DFT results

Task: estimate the one-shot HSE06 on r2SCAN+rVV10 orbitals and geometries result for a free-standing (110) slab of tetragonal (P42/nmc) Hf0.5Zr0.5O2 with 6 cation layers (indexed on a 3.6 × 3.6 × 5.2 Å cell, Hf and Zr in alternate planes, at +1.5% biaxial strain, bare, held to its symmetry) (remark: this method missed its lab check; keeps its phase only while its symmetry is held; the k-mesh can miss a band edge).
Answer: ionisation energy (from the bulk band edge, mean of both faces) 8.72 eV

Task: estimate the r2SCAN+rVV10 result for a free-standing (110) slab of tetragonal (P42/nmc) ZrO2 with 8 cation layers (reference cell for hkl: 3.6 × 3.6 × 5.2 Å, adsorbate loading per face: 2 H2O per 26 Å²) (remark: the same calculation in HSE06 missed its lab check; sensitive to the arrangement of H; the k-mesh can miss a band edge).
Answer: ionisation energy (from the bulk band edge, mean of both faces) 6.08 eV

Q: What does HSE06 on r2SCAN+rVV10 geometries give for an antipolar o-HfO2 (100) film (Pbca, freestanding, 5 cation layers thick) (Miller indices referred to a 10.0 × 5.2 × 5.0 Å cell, clean surface) (remark: not checked against measurements; the k-mesh can miss a band edge)?
A: The ionisation energy (face with the higher vacuum level) is 8.17 eV, the ionisation energy (face with the lower vacuum level) is 7.90 eV, the electron affinity (face with the higher vacuum level) is 2.77 eV, the electron affinity (face with the lower vacuum level) is 2.51 eV and the calculated band gap (counting any surface states) is 5.4 eV.

Task: estimate the HSE06 on r2SCAN+rVV10 geometries result for a free-standing (112) film of 6 cation layers cut from anatase (I41/amd) TiO2 (with 1 × (O replaced by 2 F) on each face per 29 Å² cell) (remark: this method missed its lab check; the k-mesh can miss a band edge).
Answer: ionisation energy (from the bulk band edge, mean of both faces) 9.59 eV

Task: estimate the one-shot HSE06 on r2SCAN+rVV10 orbitals and geometries result for a (10-10)-cut slab of B4 (wurtzite, P63mc) GaN with 8 cationic layers and vacuum on both sides (bare surfaces) (remark: not checked against measurements; the k-mesh can miss a band edge).
Answer: ionisation energy (mean of both faces) 6.51 eV, electron affinity (mean of both faces) 3.60 eV and calculated band gap (counting any surface states) 2.9 eV

Q: What does one-shot HSE06 on r2SCAN+rVV10 orbitals and geometries give for a free-standing (10-10) film of 8 cation layers cut from α (corundum, R-3c) Al2O3 (indexed on a 4.8 × 4.8 × 13.0 Å cell, bare) (remark: not checked against measurements; the k-mesh can miss a band edge)?
A: The ionisation energy (mean of both faces) is 8.09 eV, the electron affinity (mean of both faces) is 2.55 eV and the calculated band gap (counting any surface states) is 5.5 eV.

Task: estimate the one-shot HSE06 on r2SCAN+rVV10 orbitals and geometries result for a (100) slab in vacuum with 6 cation layers cleaved from bulk α-PbO2-type SnO2 (space group Pbcn) (Miller indices referred to a 4.7 × 5.7 × 5.2 Å cell, clean surface) (remark: this method missed its lab check; the k-mesh can miss a band edge).
Answer: ionisation energy (from the bulk band edge, mean of both faces) 9.78 eV

Task: estimate the one-shot HSE06 on r2SCAN+rVV10 orbitals and geometries result for a substrate-free (100) film of beta-Ga2O3 (C2/m) made up of 6 cationic layers (indexed on a 12.2 × 3.0 × 5.8 Å cell, 2×1 cell, with 2 × (O replaced by 2 F) on each face per 35 Å² cell) (remark: not checked against measurements; the k-mesh can miss a band edge).
Answer: ionisation energy (mean of both faces) 10.26 eV, electron affinity (mean of both faces) 5.96 eV and calculated band gap (counting any surface states) 4.3 eV

Q: What does r2SCAN+rVV10 give for a substrate-free Hf0.5Zr0.5O2 film with a thickness of 6 cation layers, cut parallel to the (100) plane of the polar Pca21 crystal (polar axis c, Hf and Zr in alternate planes, 1×2 cell, bare, doped with 1 Sr for Hf and 1 O vacancy per 51 Å² cell, dopants in the outermost cation layer at the face with the lower vacuum level before doping) (remark: not checked against measurements; the k-mesh can miss a band edge)?
A: The ionisation energy (face with the higher vacuum level before doping) is 7.59 eV, the ionisation energy (face with the lower vacuum level before doping) is 6.21 eV, the electron affinity (face with the higher vacuum level before doping) is 3.64 eV, the electron affinity (face with the lower vacuum level before doping) is 2.27 eV and the calculated band gap (counting any surface states) is 4.0 eV.